Calculated properties

Compound & System & Functional & Remark & Result \\
\hline
gaseous ZnCl(acac) & name: (acetylacetonato)chlorozinc & G0W0@ωB97X-D3(BJ)//ωB97X-D3(BJ) & not checked against measurements & negative of the energy of occupied level 8 relative to vacuum, counted from the highest, degenerate levels grouped 13.6 eV; negative of the energy of occupied level 9 relative to vacuum, counted from the highest, degenerate levels grouped 14.1 eV; negative of the energy of occupied level 10 relative to vacuum, counted from the highest, degenerate levels grouped 14.6 eV; negative of the energy of occupied level 11 relative to vacuum, counted from the highest, degenerate levels grouped 14.8 eV; negative of the energy of occupied level 12 relative to vacuum, counted from the highest, degenerate levels grouped 15.2 eV; negative of the energy of occupied level 13 relative to vacuum, counted from the highest, degenerate levels grouped 15.4 eV \\
gaseous GaMe(OH2) & name: aqua(methyl)gallium & G0W0@ωB97X-D3(BJ)//ωB97X-D3(BJ) & not checked against measurements & negative of the energy of occupied level 8 relative to vacuum, counted from the highest, degenerate levels grouped 25.1 eV; negative of the energy of occupied level 9 relative to vacuum, counted from the highest, degenerate levels grouped 33.3 eV \\
gaseous S2F2 & name: disulfur difluoride & G0W0@ωB97X-D3(BJ)//ωB97X-D3(BJ) & not checked against measurements & negative of the energy of occupied level 8 relative to vacuum, counted from the highest, degenerate levels grouped 21.6 eV; negative of the energy of occupied level 9 relative to vacuum, counted from the highest, degenerate levels grouped 26.5 eV; negative of the energy of occupied level 10 relative to vacuum, counted from the highest, degenerate levels grouped 37.6 eV \\
gaseous [GaBr3]2 & name: gallium tribromide dimer & G0W0@ωB97X-D3(BJ)//ωB97X-D3(BJ) & not checked against measurements & negative of the energy of occupied level 8 relative to vacuum, counted from the highest, degenerate levels grouped 13.5 eV; negative of the energy of occupied level 9 relative to vacuum, counted from the highest, degenerate levels grouped 16.1 eV; negative of the energy of occupied level 10 relative to vacuum, counted from the highest, degenerate levels grouped 24.2 eV; negative of the energy of occupied level 11 relative to vacuum, counted from the highest, degenerate levels grouped 24.2 eV; negative of the energy of occupied level 12 relative to vacuum, counted from the highest, degenerate levels grouped 25.0 eV; negative of the energy of occupied level 13 relative to vacuum, counted from the highest, degenerate levels grouped 25.8 eV \\
gaseous SbH2(NEtMe) & name: (ethylmethylamido)dihydridoantimony & G0W0@ωB97X-D3(BJ)//ωB97X-D3(BJ) & not checked against measurements & negative of the energy of occupied level 8 relative to vacuum, counted from the highest, degenerate levels grouped 14.8 eV; negative of the energy of occupied level 9 relative to vacuum, counted from the highest, degenerate levels grouped 15.7 eV; negative of the energy of occupied level 10 relative to vacuum, counted from the highest, degenerate levels grouped 15.9 eV; negative of the energy of occupied level 11 relative to vacuum, counted from the highest, degenerate levels grouped 18.0 eV; negative of the energy of occupied level 12 relative to vacuum, counted from the highest, degenerate levels grouped 19.7 eV; negative of the energy of occupied level 13 relative to vacuum, counted from the highest, degenerate levels grouped 21.8 eV \\
gaseous Ga(allyl)3 & name: tris(allyl)gallium & G0W0@ωB97X-D3(BJ)//ωB97X-D3(BJ) & not checked against measurements & negative of the energy of occupied level 8 relative to vacuum, counted from the highest, degenerate levels grouped 14.4 eV; negative of the energy of occupied level 9 relative to vacuum, counted from the highest, degenerate levels grouped 14.5 eV; negative of the energy of occupied level 10 relative to vacuum, counted from the highest, degenerate levels grouped 15.8 eV; negative of the energy of occupied level 11 relative to vacuum, counted from the highest, degenerate levels grouped 16.0 eV; negative of the energy of occupied level 12 relative to vacuum, counted from the highest, degenerate levels grouped 18.4 eV; negative of the energy of occupied level 13 relative to vacuum, counted from the highest, degenerate levels grouped 21.6 eV \\
gaseous MgH(iPr) & name: hydrido(isopropyl)magnesium & G0W0@ωB97X-D3(BJ)//ωB97X-D3(BJ) & not checked against measurements & negative of the energy of occupied level 8 relative to vacuum, counted from the highest, degenerate levels grouped 15.1 eV; negative of the energy of occupied level 9 relative to vacuum, counted from the highest, degenerate levels grouped 18.5 eV; negative of the energy of occupied level 10 relative to vacuum, counted from the highest, degenerate levels grouped 22.0 eV; negative of the energy of occupied level 11 relative to vacuum, counted from the highest, degenerate levels grouped 24.2 eV \\
gaseous PMe3 & name: trimethylphosphine & G0W0@ωB97X-D3(BJ)//ωB97X-D3(BJ) & not checked against measurements & negative of the energy of occupied level 8 relative to vacuum, counted from the highest, degenerate levels grouped 22.4 eV; negative of the energy of occupied level 9 relative to vacuum, counted from the highest, degenerate levels grouped 24.0 eV \\
gaseous GeH2(NCMe) & name: (acetonitrile)dihydridogermanium & G0W0@ωB97X-D3(BJ)//ωB97X-D3(BJ) & not checked against measurements & negative of the energy of occupied level 8 relative to vacuum, counted from the highest, degenerate levels grouped 26.0 eV; negative of the energy of occupied level 9 relative to vacuum, counted from the highest, degenerate levels grouped 30.0 eV \\
gaseous SiH2(NH2)2 & name: diaminosilane & G0W0@ωB97X-D3(BJ)//ωB97X-D3(BJ) & not checked against measurements & negative of the energy of occupied level 8 relative to vacuum, counted from the highest, degenerate levels grouped 26.8 eV \\
gaseous SbH(iPr)2 & name: hydridodiisopropylantimony & G0W0@ωB97X-D3(BJ)//ωB97X-D3(BJ) & not checked against measurements & negative of the energy of occupied level 8 relative to vacuum, counted from the highest, degenerate levels grouped 15.0 eV; negative of the energy of occupied level 9 relative to vacuum, counted from the highest, degenerate levels grouped 15.6 eV; negative of the energy of occupied level 10 relative to vacuum, counted from the highest, degenerate levels grouped 17.0 eV; negative of the energy of occupied level 11 relative to vacuum, counted from the highest, degenerate levels grouped 19.0 eV; negative of the energy of occupied level 12 relative to vacuum, counted from the highest, degenerate levels grouped 19.5 eV; negative of the energy of occupied level 13 relative to vacuum, counted from the highest, degenerate levels grouped 22.3 eV \\
gaseous Zn(MeCp)2 & name: bis(methylcyclopentadienyl)zinc & G0W0@ωB97X-D3(BJ)//ωB97X-D3(BJ) & not checked against measurements & negative of the energy of occupied level 8 relative to vacuum, counted from the highest, degenerate levels grouped 12.5 eV; negative of the energy of occupied level 9 relative to vacuum, counted from the highest, degenerate levels grouped 12.9 eV; negative of the energy of occupied level 10 relative to vacuum, counted from the highest, degenerate levels grouped 13.5 eV; negative of the energy of occupied level 11 relative to vacuum, counted from the highest, degenerate levels grouped 13.6 eV; negative of the energy of occupied level 12 relative to vacuum, counted from the highest, degenerate levels grouped 14.2 eV; negative of the energy of occupied level 13 relative to vacuum, counted from the highest, degenerate levels grouped 14.6 eV \\
gaseous AlH2(NMe2) & name: (dimethylamido)dihydridoaluminium & G0W0@ωB97X-D3(BJ)//ωB97X-D3(BJ) & not checked against measurements & negative of the energy of occupied level 8 relative to vacuum, counted from the highest, degenerate levels grouped 15.6 eV; negative of the energy of occupied level 9 relative to vacuum, counted from the highest, degenerate levels grouped 16.4 eV; negative of the energy of occupied level 10 relative to vacuum, counted from the highest, degenerate levels grouped 20.4 eV; negative of the energy of occupied level 11 relative to vacuum, counted from the highest, degenerate levels grouped 23.0 eV; negative of the energy of occupied level 12 relative to vacuum, counted from the highest, degenerate levels grouped 27.5 eV \\
gaseous PF5 & name: phosphorus pentafluoride & G0W0@ωB97X-D3(BJ)//ωB97X-D3(BJ) & not checked against measurements & negative of the energy of occupied level 8 relative to vacuum, counted from the highest, degenerate levels grouped 21.0 eV; negative of the energy of occupied level 9 relative to vacuum, counted from the highest, degenerate levels grouped 24.1 eV; negative of the energy of occupied level 10 relative to vacuum, counted from the highest, degenerate levels grouped 38.2 eV; negative of the energy of occupied level 11 relative to vacuum, counted from the highest, degenerate levels grouped 38.9 eV; negative of the energy of occupied level 12 relative to vacuum, counted from the highest, degenerate levels grouped 39.9 eV \\
gaseous TeH(OSiMe3) & name: hydrido(trimethylsiloxo)tellurium & G0W0@ωB97X-D3(BJ)//ωB97X-D3(BJ) & not checked against measurements & negative of the energy of occupied level 8 relative to vacuum, counted from the highest, degenerate levels grouped 14.1 eV; negative of the energy of occupied level 9 relative to vacuum, counted from the highest, degenerate levels grouped 14.5 eV; negative of the energy of occupied level 10 relative to vacuum, counted from the highest, degenerate levels grouped 14.7 eV; negative of the energy of occupied level 11 relative to vacuum, counted from the highest, degenerate levels grouped 16.1 eV; negative of the energy of occupied level 12 relative to vacuum, counted from the highest, degenerate levels grouped 20.1 eV; negative of the energy of occupied level 13 relative to vacuum, counted from the highest, degenerate levels grouped 22.1 eV \\